Calculations on the initial uptake of MoCl5 after the inhibitor C6H6 (100 Pa; a layer with a one-molecule gap in each cell wherever it stays) on clean W(110) vs. a-Si3N4 bearing 4.3 NH2/nm² and 4.3 NH/nm² (precursor partial pressure 10 Pa) with transition-state theory on optB88-vdW//r²SCAN+rVV10 (no better than guessing on published processes) (remark: r2SCAN+rVV10 missed its lab check on sticking probabilities; first steps on ideal surfaces, not a film's selectivity; one patch of a glass that a learned potential made; the slab has a lower form; this approach missed its lab check on selectivity; uptake on Si3N4 may be too high; uptake on W(110) may be too high) yield a log10 of the uptake rate on W(110) over that on Si3N4 (250 °C) of 0.0, a log10 of the uptake rate on W(110) over that on Si3N4 (400 °C) of 0.0 and a log10 of the uptake rate on W(110) over that on Si3N4 (550 °C) of 0.4.